Compound; Space group; Case; Method; Remark; Surface energy [J/m2]
silver chromium diselenide (AgCrSe₂); R3m; (112̄0) facet; DFT (r2SCAN); -; 0.58
SnGe2Si; I-42d; (001) surface; r²SCAN+rVV10; may be polar; 1.12